Calculated properties

r2SCAN predicts that Ni8FeS8 (Fm-3m) has a formation energy per atom of -0.46 eV per atom.
r2SCAN+U predicts that Li3Mn2(PO4)3 (P-1, #2) has a formation energy per atom of -2.44 eV per atom.
r2SCAN+rVV10 gives potassium mercury arsenide (KHgAs) (P63/mmc, #194) a formation energy per atom of -0.45 eV per atom.
r2SCAN gives KNbWO6 (Pm) a formation energy per atom of -2.51 eV per atom.